1. Fr2Au6Se3S (Cm): RS-DDH theoretical band-gap energy 2.68 eV
2. NaMg2InSe4 (I-42m): vdW-DF3-opt2 theoretical band-gap energy 1.86 eV
3. NaGaSnS4 (I-4): PET-OMAD-S (machine-learned potential) Hill shear modulus 7.37 GPa, Young's modulus (Voigt–Reuss–Hill average) 19.70 GPa, elastic modulus C11 38.97 GPa, elastic modulus C12 11.93 GPa, elastic modulus C13 16.47 GPa, elastic modulus C33 20.21 GPa
4. SrLaAg2Sb2 (P-3m1), on the lattice of SrLaPd2Sb2: HSE wavenumber of the lowest-lying optical phonon at the Brillouin zone centre (negative if imaginary) 54.01 cm-1
5. CuAl3As2Te2 (P-4m2): r²SCAN enthalpy of formation -0.51 eV per atom
6. Mg2SCl2 (P-3m1): r2SCAN+D3(BJ) lattice parameter a 3.629 Å, lattice parameter c 8.763 Å, theoretical density 2.518 g cm⁻³, mean nearest-neighbor separation 2.510 Å
7. PtSi2 (Pnnm): HSE atomic volume 15.8 Å^3/atom
8. Ti2NiAl3 (R-3m): PET-OMat-S (machine-learned potential) enthalpy of formation -0.50 eV per atom
9. rock-salt SrO (Fm-3m), -2.4% biaxial strain in the (110) plane: PBEsol+D3 strain-induced change in total energy 12.48 meV per atom, ⟨σ∥⟩ (tension positive) -5.189 GPa
10. Zr2Ti2Ru (R-3m): r2SCAN+rVV10 mean density of states in a window of roughly ±0.2 eV centred on EF 0.669 states/eV per atom
11. CdI2-type SiS2 (P-3m1), +1% uniaxial strain along [11-20], other dimensions held: HSE06+D3 wavenumber of the lowest-lying optical phonon at the Brillouin zone centre (negative if imaginary) 239.8 cm-1
12. AuGeSb (P2_13): GGA-PBEsol (remark: without LO-TO splitting) highest-frequency Γ mode without LO–TO splitting 192 cm-1
13. In4PAs2Sb (P-42m): GFN1-xTB (tight binding) (remark: without LO-TO splitting) highest-frequency Γ mode without LO–TO splitting 318 cm-1
14. SnFe2I6 (C2/m): r2SCAN+rVV10 (remark: without LO-TO splitting) highest-frequency Γ mode without LO–TO splitting 170 cm-1
15. Pt6AgSb (Fm-3m): PET-OMat-S (machine-learned potential) Hill shear modulus 36.66 GPa, Young's modulus (Voigt–Reuss–Hill average) 103.3 GPa, elastic modulus C11 214.6 GPa, elastic modulus C12 177.3 GPa, elastic modulus C44 57.45 GPa, ν (Hill average) 0.409
16. CaPtSiGe2 (I4mm), +2.4% biaxial strain in the (110) plane: HSE mean density of states in a window of roughly ±0.2 eV centred on EF 0.259 states/eV per atom, strain-induced change in total energy 10.13 meV per atom, ⟨σ∥⟩ (tension positive) 3.555 GPa
17. ordered Cs0.5Rb0.5S (Pmc2_1): HSE theoretical min. direct gap 2.936 eV
18. Zn3BiClI2 (Pm): GGA-PBEsol enthalpy of formation -0.45 eV per atom
19. Cd3Zn4Se7 (R3m), -1% biaxial strain in the (0001) plane: r²SCAN atomic volume 24.9 Å^3/atom
20. BiAsSeTe2 (P2/m): HSE06+D3(BJ) conduction-band effective mass 0.09 mₑ
21. In4NP3 (Amm2): r²SCAN lattice parameter a 4.012 Å, lattice parameter b 8.062 Å, lattice parameter c 11.36 Å, theoretical density 5.118 g cm⁻³, mean nearest-neighbor separation 2.370 Å
22. SrCaPt3Zn (R3m), -1.5% uniaxial strain along [1-100]: DFT-LDA theoretical band-gap energy 0.00 eV
23. In4Cu4BiSb3 (P-43m): MACE-MPA-0 (machine-learned potential) B0 59 GPa
24. ZrS2 (R-3m), -2% biaxial strain in the (0001) plane: HSE06+D3(BJ) theoretical min. direct gap 2.526 eV
25. AuAgIn (P4/nmm): HSE theoretical band-gap energy 0.00 eV
26. TiNb2N (P4/nmm): HSE12s (remark: without LO-TO splitting) highest-frequency Γ mode without LO–TO splitting 655 cm-1
27. TiAs2O6F2 (P-3m1), on the lattice of HfAs2O6F2: HSE06+BSE Eb^exc of the direct-exciton ground state 1.267 eV, refractive index at λ = 589 nm from the Bethe–Salpeter equation 1.942
28. Mg3Se2Te (I-4m2): GGA-PBEsol static dielectric constant 7.6
29. PdPt3Ag (C2/c): GGA-PBEsol Debye temperature (elastic) 244.9 K
30. Ti4SiC2S (P-6m2): r²SCAN theoretical band-gap energy 0.00 eV
31. NaAlSe2 (R-3m): MACE-MPA-0 (machine-learned potential) elastic modulus C44 21.56 GPa, ν (Hill average) 0.253, polycrystalline P-wave velocity 4.589 km s⁻¹, aggregate shear-wave velocity VS 2.640 km s⁻¹, Debye temperature (elastic) 315.9 K
32. WRu3Si2 (P4/mmm): GGA-PBEsol intrinsic resistivity at 300 K 15.7 micro-ohm cm